Calculated properties

Crystal	Space group	Case	observed	Theory	Remark	Result
T-yttrium niobate	-	+2% isotropic strain within the (001) plane	-	DFT (PBEsol)	-	median optical transition energy E_med 7.769 eV; half-trace of the in-plane stress tensor (compression negative) 6.159 GPa
C5H4N2O3S2	P-1	-	-	r2SCAN+rVV10	-	electron band mass 2.21 m₀
Zr4N4AtI3	Amm2	-	-	r2SCAN+D3(BJ)	-	average volume per atom 24.6 Å^3/atom
InGaO3	P2/m	-	-	DFT (PBEsol)	-	formation energy -1.54 eV per atom
HfSn2Se5S	Cm	-	-	MS-PBEl	-	electron band mass 0.87 m₀
POI3	Pmn21	-	-	HSE06+D3	doubtful: the cell may not be fully relaxed	calculated energy band gap 3.19 eV
Sc2SbAs	R-3m	-	-	r2SCAN meta-GGA	-	incompressibility 80 GPa
CoV2Ti	Immm	-	-	HSE06 hybrid DFT	-	formation energy -0.06 eV per atom
ZnSnMg2O4	P2/m	at a pressure of 4 GPa	-	DFT (PBEsol)	-	average volume per atom 11.0 Å^3/atom
Sn3S3Se2Te	P3m1	-1.6% isotropic strain within the (0001) plane	-	rev-vdW-DF2	doubtful: the average over energy may be far from the value at the Fermi level itself, and can even change the other way	mean density of states in a window of roughly ±0.2 eV centred on EF 0.223 states/eV per atom
cubic perovskite thallium manganese chloride	Pm-3m	-	TlMnCl3 (phase not stated): ordered moment = 4.7 μB (for Mn, 4.2 K, neutron diffraction)	DFT (PBEsol)	-	hole eff. mass (directional harmonic avg.) 1.010 m₀; largest on-site spin moment 4.261 μB
Nb2SnS6	C2/m	-	-	r2SCAN+rVV10	-	average volume per atom 21.3 Å^3/atom
Nb7Ta	I4/mmm	-	-	r2SCAN meta-GGA	-	mean density of states in a window of roughly ±0.2 eV centred on EF 1.445 states/eV per atom; G_VRH 33.06 GPa; VRH Young's modulus 93.43 GPa; elastic tensor component C11 217.6 GPa; elastic tensor component C12 179.8 GPa; elastic tensor component C13 138.4 GPa
SnPt6Co	P4/mmm	(001) plane strained biaxially by +2%, remaining dimensions unchanged	-	DFT (PBEsol)	-	mean density of states in a window of roughly ±0.2 eV centred on EF 1.166 states/eV per atom; spin polarization P close to the Fermi level -37.87 %; largest on-site spin moment 2.214 μB; orbital magnetic moment of the most magnetic element 0.054 μB; strain energy 18.62 meV per atom; half-trace of the in-plane stress tensor (compression negative) 9.382 GPa
AuAgK2Rb2P2	Pm	(010) plane strained biaxially by +1.5%, remaining dimensions unchanged	-	MACE-MPA-0 (machine-learned potential)	-	strain energy 2.098 meV per atom; half-trace of the in-plane stress tensor (compression negative) 0.713 GPa
VMg4O5	I4/m	magnetic configuration: parallel	-	r2SCAN-L	-	largest on-site spin moment 2.585 μB
Pt2CoSc3	P4/mmm	+0.75% isotropic strain within the (001) plane	-	SCAN	doubtful	spin polarization P close to the Fermi level 28.39 %; largest on-site spin moment 1.411 μB
Rh3Li2NaS6	R-3	-	-	SevenNet-l3i5 (machine-learned potential)	-	average volume per atom 16.8 Å^3/atom
NiCo2IrSi4	Pmmm	-	-	PET-OMat-S (machine-learned potential)	-	G_VRH 35.62 GPa; VRH Young's modulus 101.0 GPa; Hill-averaged Poisson ratio 0.418; aggregate compressional wave velocity VP 5.440 km s⁻¹; shear sound speed (polycrystalline) 2.038 km s⁻¹; ΘD (elastic) 303.8 K
NbTaMo2As6	Cm	-	-	r2SCAN meta-GGA	-	mean density of states in a window of roughly ±0.2 eV centred on EF 0.410 states/eV per atom
Cd2LaRh	Cmcm	+3% uniaxial strain along [010]	-	r2SCAN meta-GGA	-	length of lattice vector a 4.305 Å; b-axis length 10.12 Å; lattice parameter c 8.476 Å; crystallographic density Dx 8.390 g/cm³; avg. NN distance rNN 2.707 Å; shortest Rh–neighbor distance in the first coordination shell 2.588 Å
C2H4N4	P2_1/c	at a pressure of 1.5 GPa	-	rVV10	-	calculated smallest direct gap 4.638 eV
FeMg3O4	Cmmm	-	-	HSE06 hybrid DFT	not the ground state	magnetization M 0.00 Bohr magnetons per atom
Al4Pt2V	R-3m	uniaxial ε_[1-100] = +3%, ε⊥ = 0	-	DFT (PBEsol)	not the ground state	mean density of states in a window of roughly ±0.4 eV centred on EF 0.506 states/eV per atom; largest on-site spin moment 2.020 μB; strain energy 11.37 meV per atom; longitudinal stress in uniaxial tension (+) or compression (−) 7.649 GPa
Ti6IrCo	I4/mmm	-	-	r2SCAN meta-GGA	-	mean density of states in a window of roughly ±0.2 eV centred on EF 1.048 states/eV per atom; spin polarization P close to the Fermi level 0.58 %; largest on-site spin moment 1.450 μB
Mg2SiGeP2As2	P1	P1 ordered phase, 58% dissimilar pairs	-	PBEsol+D3(BJ)	doubtful: it includes the strain energy of another functional's geometry	total energy with respect to the C2 configuration with 67% unlike-atom pairs -0.291 meV per atom
YbPd2Pt	P4/mmm	+0.8% biaxial strain in the (001) plane	-	r2SCAN meta-GGA	doubtful	average vF 0.704 10⁵ m/s
Ru5Rh	Cmmm	-	-	r2SCAN meta-GGA	-	average volume per atom 13.6 Å^3/atom
Ti3Ge	Pm-3n	-	-	r2SCAN meta-GGA	-	average volume per atom 16.0 Å^3/atom
InCd2CuS4	Cm	-	-	PBEsol+D3(BJ)	-	average volume per atom 22.1 Å^3/atom
Pb5SSe3Te	I4mm	-	-	mBEEF	-	hole eff. mass (directional harmonic avg.) 0.238 m₀
Cs6TeSO8F2	F-43m	-1.5% biaxial strain in the (111) plane	-	DFT (PBEsol)	-	strain energy 2.110 meV per atom; half-trace of the in-plane stress tensor (compression negative) -0.704 GPa